Calculated properties

[rev-vdW-DF2] reaction Rh(C2H4)(acac)* → Rh(acac)* + C2H4* on Rh(111), acac: acetylacetonate (remark: the saddle has no imaginary mode on a rigid slab): stretched Rh-C bond length in the TS geometry (bond breaking) = 2.89 Å, net adsorbate charge at the transition state from Bader analysis = -0.08 e, zero-point vibrational energy correction to the forward reaction barrier = -0.03 eV
[rev-vdW-DF2] the reaction Rh(C2H5)(PF3)2* → Rh(PF3)2* + C2H5* on Al/Rh-terminated RhAl(110): stretched Rh-C bond length in the TS geometry (bond breaking) = 2.40 Å, imaginary frequency of the transition state (magnitude, rigid slab) = 145 cm-1, net adsorbate charge at the transition state from Bader analysis = -1.28 e, zero-point vibrational energy correction to the forward reaction barrier = -0.06 eV